gallium silicide (Ga5Si) (#189) by PET-MAD-S 1.6 (machine-learned potential) → lowest ω_opt(Γ) (< 0 if imaginary) -54.69 cm^-1